Simulation summary

With DFT (PBEsol), we obtain for the (001) surface of titanium niobium nitride TiNbN<sub>2</sub> (I4<sub>1</sub>/amd) (film thickness 4.3 Å) a N(E) within ~0.2 eV of E<sub>F</sub> of 0.638 states/eV per atom. Calculations on the (110) surface of MnCoPdNi intermetallic (Pmm2) (film thickness 6.3 Å) with DFT (PBEsol) yield a N(E) within ~0.2 eV of E<sub>F</sub> of 0.944 states/eV per atom, a DOS spin polarization near E<sub>F</sub> of -60.09 % and a highest spin magnetic moment among all atomic sites of 3.596 μ_B. With r2SCAN meta-GGA, we obtain for the (11-20) surface of scandium indium carbide ScIn<sub>3</sub>C<sub>3</sub> (P-6m2) (film thickness 3.8 Å) a N(E) within ~0.2 eV of E<sub>F</sub> of 0.505 states/eV per atom. Calculations on the (100) surface of MgPb (Pmma) (16.0 Å film) with DFT (PBEsol) (remark: doubtful: the k-mesh, or the interpolation on it, may be too coarse) yield a N(E) within ~0.2 eV of E<sub>F</sub> of 0.399 states/eV per atom. Calculations on the (11-20) surface of Ga<sub>2</sub>AsBi (R3m) (film thickness 6.4 Å) with DFT (PBEsol) yield a N(E) within ~0.2 eV of E<sub>F</sub> of 0.131 states/eV per atom. Calculations on a (001) film of elemental iron (Fe) (about 7 Å thick, with manganese in place of the outermost iron) with DFT (PBEsol) yield a N(E) within ~0.2 eV of E<sub>F</sub> of 1.069 states/eV per atom, a DOS spin polarization near E<sub>F</sub> of 41.25 % and a highest spin magnetic moment among all atomic sites of 3.451 μ_B. Calculations on hcp Pd (P63/mmc) with DFT (PBEsol) yield a N(E) within ~0.2 eV of E<sub>F</sub> of 2.361 states/eV per atom. With r2SCAN+rVV10, we obtain for a sheet of Ni<sub>2</sub>SbTe<sub>2</sub> (P6<sub>3</sub>/mmc) (2 ML) a N(E) within ~0.2 eV of E<sub>F</sub> of 0.455 states/eV per atom. Calculations on MoCo intermetallic (P4/mmm) with r2SCAN meta-GGA (remark: doubtful) yield a N(E) within ~0.2 eV of E<sub>F</sub> of 0.546 states/eV per atom. With DFT (PBEsol), we obtain for the (101) surface of In (I4/mmm) (8.3 Å film) a N(E) within ~0.2 eV of E<sub>F</sub> of 0.510 states/eV per atom. With PBE+D3(BJ), we obtain for the (111) surface of Mg3Bi (Pm-3m) (7.9 Å film) (remark: doubtful) a N(E) within ~0.2 eV of E<sub>F</sub> of 0.436 states/eV per atom. With PBE+D3(BJ), we obtain for niobium(IV) selenide (NbSe<sub>2</sub>) (P6<sub>3</sub>/mmc) a N(E) within ~0.2 eV of E<sub>F</sub> of 0.855 states/eV per atom. Calculations on the silver copper oxide AgCuO<sub>2</sub> (C2/m) with DFT-LDA yield a N(E) within ~0.2 eV of E<sub>F</sub> of 0.383 states/eV per atom and an average v<sub>F</sub> of 2.090 10⁵ m/s. Calculations on TiGeSi (F222) with DFT (PBEsol) yield a N(E) within ~0.2 eV of E<sub>F</sub> of 0.365 states/eV per atom. Calculations on ordered TiGe<sub>0.5</sub>Si<sub>1.5</sub> (C2) with r2SCAN meta-GGA yield a N(E) within ~0.2 eV of E<sub>F</sub> of 0.336 states/eV per atom. Calculations on a (001) film of CoAl<sub>5</sub> intermetallic (thickness ≈ 13 Å, indexed as {111} in the underlying cubic cell, Ga substituted for the outermost Al) with DFT (PBEsol) yield a N(E) within ~0.2 eV of E<sub>F</sub> of 0.473 states/eV per atom. Calculations on the (100) surface of NiZnGa<sub>4</sub> intermetallic (C2/m) (film thickness 6.7 Å) with DFT (PBEsol) (remark: doubtful: the k-mesh, or the interpolation on it, may be too coarse) yield a N(E) within ~0.2 eV of E<sub>F</sub> of 0.491 states/eV per atom. With DFT-LDA, we obtain for the (100) surface of TiW<sub>3</sub> intermetallic (C2/m) (film thickness 8.9 Å) a N(E) within ~0.2 eV of E<sub>F</sub> of 0.996 states/eV per atom. Calculations on the (10-10) surface of 1T-nickel ditelluride (film thickness 6.6 Å) with DFT-LDA yield a N(E) within ~0.2 eV of E<sub>F</sub> of 0.418 states/eV per atom. Calculations on Ti2CoCu (P21/m) with r2SCAN meta-GGA yield a N(E) within ~0.2 eV of E<sub>F</sub> of 0.959 states/eV per atom. With r2SCAN meta-GGA, we obtain for ordered Ba<sub>0.1</sub>Sr<sub>0.1</sub>Ca<sub>0.8</sub> (P4/m) a N(E) within ~0.2 eV of E<sub>F</sub> of 1.166 states/eV per atom. Calculations on the (010) surface of orthorhombic tungsten diphosphide (film thickness 16.8 Å) with RPBE yield a N(E) within ~0.2 eV of E<sub>F</sub> of 0.314 states/eV per atom. Calculations on the (001) surface of aluminium (Al) (film thickness 4.0 Å) with DFT (PBEsol) yield a N(E) within ~0.2 eV of E<sub>F</sub> of 0.506 states/eV per atom. With r2SCAN+D3(BJ)-ATM, we obtain for the (11-20) surface of Ti2CN (R-3m) (7.5 Å film) a N(E) within ~0.2 eV of E<sub>F</sub> of 0.316 states/eV per atom.